Simulation summary

Task: estimate the DFT-r2SCAN result for rhombohedral LiCuNb$_{2}$S$_{4}$ (R$\bar{3}$m).
Answer: net moment 0.00 μB/atom

Q: What does DFT-r2SCAN give for H$_\text{i}$ in orthorhombic Lu$_{3}$Pd (Pnma)?
A: The binding energy of one added H atom is 0.94 eV, the volume that one added H atom takes up is 2.8 Å³ and the change of the cell's net moment with one H atom added is -0.90 μB.

Task: estimate the DFT-HSE06 result for Cu2MgGeTe4 (I-4).
Answer: calculated least direct gap 0.84 eV

Task: estimate the r2SCANh result for cubic RhIrAs (F$\bar{4}$3m).
Answer: volume 15.3 Å³/atom